Calculated properties

Calculations on a neutral vacant Cs site in MnCsAs (P4/nmm) (24-atom cell, from the pure elements) with MACE-MPA-0 (machine-learned potential) (remark: doubtful: it relaxed to a cell whose proportions differ from the given one's by over 8%) yield an energy of formation of 0.8 eV. With TM, we obtain for the neutral Te self-interstitial in Ta2ZrHfTe8 (P-3m1) (36-atom cell) (remark: doubtful: the cells may differ in a second way, such as a distortion that only some of them made, so their differences needn't come from the stated change) a near-Fermi-level density of states (DOS, window half-width ≈ 0.4 eV) of 0.444 states/eV per atom. Calculations on a (11-20)-oriented Al3Ag4 surface (R-3m) (4.3 Å film) with SCAN+rVV10 yield a workfunction of 4.4 eV. With DFT-HSE06, we obtain for the (100) surface of BiF3 (Pnma) (6.5 Å film) a mean NN distance of 2.100 Å, a height difference between the highest and lowest nuclei in the film of 5.827 Å and a smallest interatomic separation of 2.036 Å. With PBEsol+DMFT, we obtain for a (110)-oriented CuRh2Mg3 surface (P4/mmm) (8.9 Å film) a maximum PM-phase persistent d-shell moment of 0.073 Bohr magnetons, a maximum instantaneous local moment of a d shell of 0.969 Bohr magnetons and a quasi-particle mass in units of the bare band mass of 1.110. Calculations on Ge-site In in Pt2YGe (Pnma) (1 in 8) with r²SCAN-L yield a near-Fermi-level density of states (DOS, window half-width ≈ 0.4 eV) of 0.347 states/eV per atom. With DFT-r2SCAN, we obtain for UVMoO6 (Cm) (remark: doubtful: it includes the strain energy of another functional's geometry) a formation energy referenced to the C2/m phases of UV2O6 and UMo2O6 of 14.40 meV/atom. Calculations on the (001) surface of Pt3Ag2 (I4/mmm) (10.1 Å film) with DFT-PBEsol yield a workfunction of 4.5 eV.